Simulation summary

With PBEsol, we obtain for Sc3Cu2Zn (P4/mmm) (remark: without LO-TO splitting) a highest Γ-point phonon frequency of 234 cm^-1.
With PBEsol, we obtain for Ti2AuNiCu2In2 (P-4m2) (remark: without LO-TO splitting) a highest Γ-point phonon frequency of 253 cm^-1.
With MACE-MPA-0 (machine-learned potential), we obtain for MoPt4 (R-3m) (remark: without LO-TO splitting) a highest Γ-point phonon frequency of 187 cm^-1.
With MACE-MPA-0 (machine-learned potential), we obtain for Mn5Au7 (C2/m) (remark: without LO-TO splitting) a highest Γ-point phonon frequency of 195 cm^-1.
With PET-MAD-S 1.6 (machine-learned potential), we obtain for BaSrSc2F10 (C2) (remark: without LO-TO splitting) a highest Γ-point phonon frequency of 554 cm^-1.
With LDA, we obtain for CrHfF6 (I4/mmm) (remark: without LO-TO splitting) a highest Γ-point phonon frequency of 680 cm^-1.
With PET-MAD-S 1.6 (machine-learned potential), we obtain for Ti8Pb (I4/mmm) (remark: without LO-TO splitting) a highest Γ-point phonon frequency of 243 cm^-1.
Calculations on InB3N4 (Cm) with rev-vdW-DF2 (remark: without LO-TO splitting) yield a highest Γ-point phonon frequency of 1360 cm^-1.
With PBEsol, we obtain for Au5Bi (P2/m) (remark: without LO-TO splitting) a highest Γ-point phonon frequency of 125 cm^-1.
With MACE-MPA-0 (machine-learned potential), we obtain for Li2CuAsS4 (I-42m) (remark: without LO-TO splitting) a highest Γ-point phonon frequency of 358 cm^-1.
With PBEsol, we obtain for Ru4AgGa5 (P4/mmm) (remark: without LO-TO splitting) a highest Γ-point phonon frequency of 230 cm^-1.
With GAM, we obtain for MgHgGe2As4 (I-4) (remark: without LO-TO splitting) a highest Γ-point phonon frequency of 257 cm^-1.
With HSE06+D3(BJ), we obtain for TaWSSe3 (P-3m1) (remark: without LO-TO splitting) a highest Γ-point phonon frequency of 432 cm^-1.
Calculations on C14H10B2Cl4O4 (P-1) with rVV10 (remark: without LO-TO splitting) yield a highest Γ-point phonon frequency of 3125 cm^-1.
Calculations on Zn2La3YO8 (Amm2) with MACE-MPA-0 (machine-learned potential) (remark: without LO-TO splitting) yield a highest Γ-point phonon frequency of 698 cm^-1.
With PET-OMat-S (machine-learned potential), we obtain for Ti5Cd2 (C2/m) (remark: without LO-TO splitting) a highest Γ-point phonon frequency of 237 cm^-1.
With SevenNet-l3i5 (machine-learned potential), we obtain for CaBi2HfO6 (P-6m2) (remark: without LO-TO splitting) a highest Γ-point phonon frequency of 657 cm^-1.
Calculations on Pb6S5 (C2/m) with PET-OMat-S (machine-learned potential) (remark: without LO-TO splitting) yield a highest Γ-point phonon frequency of 212 cm^-1.
Calculations on Nb5MnAu4 (P4/mmm) with PBEsol (remark: without LO-TO splitting) yield a highest Γ-point phonon frequency of 218 cm^-1.
Calculations on BaZnAlGa2 (Imm2) with HSE06 (remark: without LO-TO splitting) yield a highest Γ-point phonon frequency of 235 cm^-1.
Calculations on C10H12N2 (P-1) with r2SCAN+D3(BJ) (remark: without LO-TO splitting) yield a highest Γ-point phonon frequency of 3268 cm^-1.
With r2SCAN, we obtain for BaMg2Hg3O6 (C2/m) (remark: without LO-TO splitting) a highest Γ-point phonon frequency of 677 cm^-1.
With MACE-MPA-0 (machine-learned potential), we obtain for PtZn2Ge (P63/mmc) (remark: without LO-TO splitting) a highest Γ-point phonon frequency of 192 cm^-1.
With PBEsol, we obtain for Li3AuI4 (Amm2) (remark: without LO-TO splitting) a highest Γ-point phonon frequency of 332 cm^-1.